* TiSnNbS6 (space group P-31c): MS-PBEl electronic DOS in a window of about ±0.4 eV centered on the Fermi energy 0.243 states/eV per atom
* Ta2Nb2SiC2 (space group R3m), R3m order with 43% unlike pairs: DFT (PBEsol) electronic DOS in a window of about ±0.4 eV centered on the Fermi energy 0.610 states/eV per atom
* Co<sub>3</sub>V (space group P6<sub>3</sub>/mmc), (0001) biaxial strain, ε<sub>∥</sub> = +3%, ε<sub>⊥</sub> = 0: DFT (PBEsol) electronic DOS in a window of about ±0.4 eV centered on the Fermi energy 1.133 states/eV per atom, ΔE vs. the undeformed cell 36.93 meV atom⁻¹, ⟨σ<sub>∥</sub>⟩ (tension positive) 17.43 GPa
* ZnAl2B6 (space group P6/mmm), P6/mmm order with 42% unlike pairs: HSE12s electronic DOS in a window of about ±0.4 eV centered on the Fermi energy 0.089 states/eV per atom
* Si<sub>5</sub>C (space group P2/m), (001) biaxial strain, ε<sub>∥</sub> = -2.25%, ε<sub>⊥</sub> = 0: revTPSS electronic DOS in a window of about ±0.4 eV centered on the Fermi energy 0.127 states/eV per atom
* CuMoTi<sub>6</sub> (space group Pmmm): DFT (r2SCAN) electronic DOS in a window of about ±0.4 eV centered on the Fermi energy 1.276 states/eV per atom, total energy with respect to the I4/mmm-ordered phase 3.667 meV atom⁻¹
* Cu2GeTe3 (space group Cm), Imm2 order: MS1 electronic DOS in a window of about ±0.4 eV centered on the Fermi energy 0.207 states/eV per atom
* Mn2CoNi9 (space group P4/mmm): DFT (r2SCAN) electronic DOS in a window of about ±0.4 eV centered on the Fermi energy 0.738 states/eV per atom, spin polarisation of the electronic states near the Fermi level -56.99 %, max. atomic spin moment m<sub>s</sub> 3.651 μB
* Ga<sub>3</sub>Ta<sub>5</sub> (space group I4/mcm): DFT (PBEsol) electronic DOS in a window of about ±0.4 eV centered on the Fermi energy 0.584 states/eV per atom
* HgAgNi<sub>8</sub>La<sub>4</sub>Sb<sub>6</sub> (space group I-42m): DFT (PBEsol) electronic DOS in a window of about ±0.4 eV centered on the Fermi energy 0.572 states/eV per atom
* Ga<sub>2</sub>RuNiZr<sub>8</sub> (space group P422): v2-sregTM (remark: doubtful: the average over energy may be far from the value at the Fermi level itself, and can even change the other way) electronic DOS in a window of about ±0.4 eV centered on the Fermi energy 1.220 states/eV per atom
* Nb11W (space group Immm): HISS electronic DOS in a window of about ±0.4 eV centered on the Fermi energy 1.024 states/eV per atom
* Pt<sub>2</sub>PdCo<sub>3</sub> (space group Amm2), FM: DFT (r2SCAN) electronic DOS in a window of about ±0.4 eV centered on the Fermi energy 0.769 states/eV per atom, spin polarisation of the electronic states near the Fermi level -65.16 %, max. atomic spin moment m<sub>s</sub> 2.125 μB
* SnCo<sub>3</sub>Fe<sub>2</sub> (space group P-3m1), using the Fe<sub>2</sub>Co<sub>3</sub>Ga cell parameters: DFT (r2SCAN) electronic DOS in a window of about ±0.4 eV centered on the Fermi energy 0.517 states/eV per atom, spin polarisation of the electronic states near the Fermi level -47.52 %, max. atomic spin moment m<sub>s</sub> 3.047 μB
* Ba2CoCuN2 (space group Pmmm), on the lattice of Ca2CoCuN2: DFT (PBEsol) electronic DOS in a window of about ±0.4 eV centered on the Fermi energy 0.483 states/eV per atom
* Pt<sub>2</sub>Re<sub>2</sub>Se<sub>5</sub>Te<sub>3</sub> (space group P3m1): DFT-LDA electronic DOS in a window of about ±0.4 eV centered on the Fermi energy 0.682 states/eV per atom, spin polarisation of the electronic states near the Fermi level 8.10 %